At the DFT-r2SCAN level, zirconium oxide [P2$_1$/c, No. 14] (baddeleyite structure, axes a < b < c, β = 99°, in tension along [010], other stresses relaxed) shows a bond distance r_Zr–O (bond with the largest elongation, ε$_{tensile}$ = 0%) of 2.266 angstrom, a bond distance r_Zr–O (bond with the largest elongation, ε$_{tensile}$ = 1%) of 2.270 angstrom, a bond distance r_Zr–O (bond with the largest elongation, ε$_{tensile}$ = 2.5%) of 2.280 angstrom, a bond distance r_Zr–O (bond with the largest elongation, ε$_{tensile}$ = 5%) of 2.311 angstrom, a bond distance r_Zr–O (bond with the largest elongation, ε$_{tensile}$ = 7.5%) of 2.358 angstrom and a bond distance r_Zr–O (bond with the largest elongation, ε$_{tensile}$ = 8.8%) of 2.401 angstrom.